Computed values

1. BeCaSiO₄ in I-4, tetragonal: r2SCAN+rVV10 calculated band gap 6.10 eV